Calculations on a Cr substitutional on Mg (Cr_Mg) in rock salt magnesia (charge +2, spin 1, about C2h symmetry, nucleus: Mg with 6 O at 2.06 to 2.14 Å, 3.01 Å from the atom with the most spin, mean of 8 alike) with r2SCAN on HSE06 geometries (remark: the isotropic part lacks core polarization) yield an isotropic part of the ²⁵Mg hyperfine tensor of -0.89 MHz and a b(²⁵Mg) = (A∥ − a)/2 of -0.21 MHz.